First-principles data

orthorhombic InBa (Pmma); DFT-r2SCAN; average Bader volume of Ba 30.9 Å3; average Bader volume of In 43.3 Å3
tetragonal Ni₂CeSb₂ (P4/nmm); DFT-r2SCAN; atomic volume 20 Å³ per atom